DFT results

* Mg3Zn3B2N6 [No. 107]: r²SCAN crystal density 4.260 g/cm3, mean nearest-neighbour (NN) spacing 1.724 Å, lattice constant a 4.346 Å, lattice parameter c 15.47 Å, mean interatomic distance between magnesium and its 4 nearest neighbouring atoms 2.174 Å, mean interatomic distance between zinc and its 4 nearest neighbouring atoms 2.174 Å
* K2AuIBr4 [C2/m]: HSE crystal density 4.018 g/cm3, mean nearest-neighbour (NN) spacing 2.849 Å, lattice constant a 10.22 Å, cell length b 8.864 Å, lattice parameter c 7.875 Å, lattice angle β of the conventional cell 123.3 degrees
* Ge2Bi3SbTe8 [No. 8]: rev-vdW-DF2 crystal density 6.918 g/cm3, mean nearest-neighbour (NN) spacing 3.011 Å, lattice constant a 28.77 Å, cell length b 4.301 Å, lattice parameter c 7.457 Å, lattice angle β of the conventional cell 94.88 degrees
* barium strontium hafnium sulfide (BaSrHfS4) [No. 11]: HSE crystal density 4.303 g/cm3, mean nearest-neighbour (NN) spacing 2.563 Å, lattice constant a 7.120 Å, cell length b 7.016 Å, lattice parameter c 8.630 Å, lattice angle β of the conventional cell 107.8 degrees
* Li4Tl2Al2SeS7 [P1]: GGA-PBEsol crystal density 3.759 g/cm3, mean nearest-neighbour (NN) spacing 2.346 Å, lattice constant a 6.744 Å, cell length b 6.757 Å, lattice parameter c 8.045 Å, mean interatomic distance between selenium and its 4 nearest neighbouring atoms 2.516 Å
* Hf4ZrTiS2Se10 [No. 1]: HSE06+D3 crystal density 6.397 g/cm3, mean nearest-neighbour (NN) spacing 2.580 Å, lattice constant a 7.259 Å, cell length b 7.384 Å, lattice parameter c 9.686 Å, mean interatomic distance between titanium and its 6 nearest neighbouring atoms 2.572 Å
* Lu3Au5 intermetallic [No. 189]: GGA-PBEsol crystal density 15.31 g/cm3, mean nearest-neighbour (NN) spacing 2.874 Å, lattice constant a 7.250 Å, lattice parameter c 3.598 Å, mean interatomic distance between lutetium and its 8 nearest neighbouring atoms 2.951 Å
* LiCu2AgZrSe4 [P-42m]: HSE crystal density 5.084 g/cm3, mean nearest-neighbour (NN) spacing 2.541 Å, lattice constant a 5.861 Å, lattice parameter c 6.171 Å, mean interatomic distance between silver and its 4 nearest neighbouring atoms 2.704 Å, mean interatomic distance between copper and its 4 nearest neighbouring atoms 2.498 Å
* Mo6MnFeAl4C4 [Cm]: r²SCAN crystal density 6.906 g/cm3, mean nearest-neighbour (NN) spacing 2.222 Å, lattice constant a 26.79 Å, cell length b 2.982 Å, lattice parameter c 5.168 Å, lattice angle β of the conventional cell 101.1 degrees
* Co2PtCu4 [P1]: GGA-PBEsol crystal density 11.50 g/cm3, mean nearest-neighbour (NN) spacing 2.479 Å, lattice constant a 4.383 Å, cell length b 4.427 Å, lattice parameter c 4.435 Å, mean interatomic distance between platinum and its 12 nearest neighbouring atoms 2.566 Å
* Rb2Pt4SeS5 [Cm]: HSE crystal density 6.571 g/cm3, mean nearest-neighbour (NN) spacing 2.533 Å, lattice constant a 12.43 Å, cell length b 7.091 Å, lattice parameter c 8.105 Å, lattice angle β of the conventional cell 122.6 degrees
* hafnium tin platinum sulfide (HfSnPtS6) [No. 8]: r²SCAN+D3(BJ) crystal density 5.921 g/cm3, mean nearest-neighbour (NN) spacing 2.456 Å, lattice constant a 13.38 Å, cell length b 3.603 Å, lattice parameter c 8.249 Å, lattice angle β of the conventional cell 105.0 degrees
* Hf4Zr4MoW3Ir4 [No. 215]: r²SCAN crystal density 14.59 g/cm3, mean nearest-neighbour (NN) spacing 2.844 Å, lattice constant a 6.574 Å, mean interatomic distance between molybdenum and its 8 nearest neighbouring atoms 2.842 Å, mean interatomic distance between tungsten and its 8 nearest neighbouring atoms 2.848 Å
* Sr4Pd8Bi3Sb [Fmm2]: r²SCAN crystal density 8.298 g/cm3, mean nearest-neighbour (NN) spacing 2.817 Å, lattice constant a 9.525 Å, cell length b 14.35 Å, lattice parameter c 11.42 Å, mean interatomic distance between bismuth and its 6 nearest neighbouring atoms 2.821 Å
* Cu2ZnSiSe4 [No. 1]: HSE crystal density 5.172 g/cm3, mean nearest-neighbour (NN) spacing 2.342 Å, lattice constant a 6.795 Å, cell length b 6.801 Å, lattice parameter c 7.889 Å, mean interatomic distance between selenium and its 4 nearest neighbouring atoms 2.412 Å; vs experiment: Cu2ZnSiSe4 (orthorhombic wurtz-stannite, Pmn21): density 5.25 g/cm³ (calculated from X-ray cell)
* Ag2CdSnTeS2Se [No. 8]: HSE crystal density 5.370 g/cm3, mean nearest-neighbour (NN) spacing 2.538 Å, lattice constant a 8.635 Å, cell length b 8.297 Å, lattice parameter c 7.525 Å, lattice angle β of the conventional cell 124.6 degrees
* titanium cobalt nickel silicide (Ti4Co3NiSi4) [No. 6]: r²SCAN crystal density 5.812 g/cm3, mean nearest-neighbour (NN) spacing 2.377 Å, lattice constant a 6.113 Å, cell length b 3.670 Å, lattice parameter c 6.868 Å, lattice angle β of the conventional cell 90.38 degrees
* NaSr2O6I [No. 225]: GGA-PBEsol crystal density 5.145 g/cm3, lattice constant a 8.162 Å, mean interatomic distance between strontium and its 12 nearest neighbouring atoms 2.889 Å
* Hf2SeSTe2 [No. 12]: r²SCAN+D3(BJ) crystal density 7.301 g/cm3, mean nearest-neighbour (NN) spacing 2.681 Å, lattice constant a 13.17 Å, cell length b 7.610 Å, lattice parameter c 8.946 Å, lattice angle β of the conventional cell 132.8 degrees
* Rb2CuAuI4Br2 [No. 69]: HSE crystal density 4.651 g/cm3, mean nearest-neighbour (NN) spacing 2.820 Å, lattice constant a 11.14 Å, cell length b 11.61 Å, lattice parameter c 12.13 Å, average I nearest-neighbor distance 2.558 Å
* LaScZn8Ga4 intermetallic [No. 12]: r²SCAN crystal density 6.841 g/cm3, mean nearest-neighbour (NN) spacing 2.593 Å, lattice constant a 8.166 Å, cell length b 8.116 Å, lattice parameter c 7.508 Å, lattice angle β of the conventional cell 105.9 degrees
* PtBrCl2 [C2/c]: r²SCAN crystal density 5.708 g/cm3, mean nearest-neighbour (NN) spacing 2.353 Å, lattice constant a 6.284 Å, cell length b 10.84 Å, lattice parameter c 12.07 Å, lattice angle β of the conventional cell 101.9 degrees
* Cd2ZnHg5S6Se2 [P1]: GGA-PBEsol crystal density 6.751 g/cm3, mean nearest-neighbour (NN) spacing 2.489 Å, lattice constant a 7.960 Å, cell length b 7.960 Å, lattice parameter c 8.286 Å, mean interatomic distance between zinc and its 4 nearest neighbouring atoms 2.375 Å
* MgZn3C4N8 [C2]: HSE crystal density 2.900 g/cm3, mean nearest-neighbour (NN) spacing 1.418 Å, lattice constant a 10.45 Å, cell length b 9.001 Å, lattice parameter c 5.411 Å, lattice angle β of the conventional cell 121.2 degrees
* Ca6Sc2N2Bi3Sb [No. 5]: r²SCAN crystal density 5.257 g/cm3, mean nearest-neighbour (NN) spacing 2.634 Å, lattice constant a 6.578 Å, cell length b 16.18 Å, lattice parameter c 6.579 Å, lattice angle β of the conventional cell 92.72 degrees
* Ca2SnS2O2 [No. 55]: HSE crystal density 3.887 g/cm3, mean nearest-neighbour (NN) spacing 2.312 Å, lattice constant a 5.899 Å, cell length b 12.19 Å, lattice parameter c 3.504 Å, average O nearest-neighbor distance 2.241 Å
* KAlSeS [No. 5]: HSE crystal density 2.504 g/cm3, mean nearest-neighbour (NN) spacing 2.551 Å, lattice constant a 8.173 Å, cell length b 11.09 Å, lattice parameter c 5.954 Å, lattice angle β of the conventional cell 119.4 degrees
* tantalum niobium cobalt phosphide (TaNbCo2P2) [No. 31]: r²SCAN crystal density 10.02 g/cm3, mean nearest-neighbour (NN) spacing 2.337 Å, lattice constant a 3.571 Å, cell length b 6.095 Å, lattice parameter c 6.906 Å, mean interatomic distance between tantalum and its 13 nearest neighbouring atoms 2.738 Å
* KNaLiLaI6 [No. 146]: GGA-PBEsol crystal density 4.042 g/cm3, mean nearest-neighbour (NN) spacing 3.071 Å, lattice constant a 7.925 Å, lattice parameter c 21.97 Å, mean interatomic distance between sodium and its 6 nearest neighbouring atoms 3.212 Å, mean interatomic distance between lithium and its 6 nearest neighbouring atoms 3.003 Å
* Hf3UN4 [Pm-3m]: GGA-PBEsol crystal density 14.32 g/cm3, mean nearest-neighbour (NN) spacing 2.291 Å, lattice constant a 4.582 Å, mean interatomic distance between uranium and its 6 nearest neighbouring atoms 2.291 Å, mean interatomic distance between hafnium and its 6 nearest neighbouring atoms 2.291 Å
* BaMg6Au4 intermetallic [No. 187]: r²SCAN crystal density 7.508 g/cm3, mean nearest-neighbour (NN) spacing 2.834 Å, lattice constant a 7.901 Å, lattice parameter c 4.382 Å, mean interatomic distance between gold and its 8 nearest neighbouring atoms 2.868 Å
* Ca2Pd3Pt3Al4 [Cmmm]: r²SCAN crystal density 8.561 g/cm3, mean nearest-neighbour (NN) spacing 2.648 Å, lattice constant a 5.602 Å, cell length b 9.713 Å, lattice parameter c 7.790 Å, mean interatomic distance between platinum and its 8 nearest neighbouring atoms 2.667 Å